First-principles data

Os(0001) (ε = +2%, T = 25 °C, p = 1000 Pa) / RPBE / lowest exchange energy with the second layer 0.00 eV / barrier of OH + H 0.86 eV
Os3Pt/Os(0001) surface at 1000 Pa and 175 °C / VASP (RPBE) / lowest exchange energy with the second layer 1.24 eV / barrier of O + H 1.43 eV / barrier of OH + H 0.99 eV / log10 of the cleaning time in seconds 3.96
Pt/Ru(0001), 25 °C, 100 Pa / our DFT code (PBE) / lowest exchange energy with the second layer 0.61 eV / barrier of O + H 0.67 eV / barrier of OH + H 0.28 eV
(111) surface of copper at 100 Pa and 400 °C / our DFT code (PBE) / lowest exchange energy with the second layer 0.00 eV / barrier of O + H 1.13 eV / log10 of the cleaning time in seconds -2.26
Rh/Ir(111) at −0.3% strain, 110 °C, 100 Pa / our DFT code (PBE) / lowest exchange energy with the second layer -0.02 eV / barrier of O + H 1.04 eV / barrier of OH + H 0.80 eV / log10 of the cleaning time in seconds -0.12
Pd3Au/Pd(111), 250 °C / VASP (RPBE) / lowest exchange energy with the second layer 0.37 eV / CO adsorption energy -1.59 eV / M-CO stretch of atop CO 434 cm⁻¹ / C-O stretch of atop CO 2066 cm⁻¹
Pt-covered Rh(111) held at 250 °C under 100 Pa / RPBE / lowest exchange energy with the second layer 0.44 eV / barrier of O + H 0.83 eV / barrier of OH + H 0.23 eV